{"compound": "CsZn2CrI8", "space_group": "R-3", "method": "r²SCAN+U+rVV10", "E_form [eV atom⁻¹]": -0.78}
{"compound": "TlAcSe2", "space_group": "R-3m", "method": "r²SCAN+rVV10", "E_form [eV atom⁻¹]": -1.64}
{"compound": "Sc5Pt4Sn", "space_group": "P4/mmm", "method": "r²SCAN", "E_form [eV atom⁻¹]": -1.16}
{"compound": "LiRhCd2", "space_group": "Fm-3m", "method": "r²SCAN", "E_form [eV atom⁻¹]": -0.29}
{"compound": "RbGaSnF6", "space_group": "P3", "method": "r²SCAN", "E_form [eV atom⁻¹]": -2.79}
{"compound": "Y6CTe5", "space_group": "C2/m", "method": "r²SCAN+rVV10", "E_form [eV atom⁻¹]": -1.44}
{"compound": "RhPtCuGa", "space_group": "F-43m", "method": "r²SCAN", "E_form [eV atom⁻¹]": -0.49}
{"compound": "RbCuZrTeS2", "space_group": "Cmcm", "method": "r²SCAN+rVV10", "E_form [eV atom⁻¹]": -1.28}
{"compound": "NbNi14Cu", "space_group": "P4/mmm", "method": "r²SCAN", "E_form [eV atom⁻¹]": -0.01}
{"compound": "AgSeO4", "space_group": "C2/c", "method": "r²SCAN", "E_form [eV atom⁻¹]": -0.48}
{"compound": "Zr3Ir2CuAl3", "space_group": "P-62m", "method": "r²SCAN", "E_form [eV atom⁻¹]": -0.82}
{"compound": "Sc4AgIn", "space_group": "C2/m", "method": "r²SCAN", "E_form [eV atom⁻¹]": -0.28}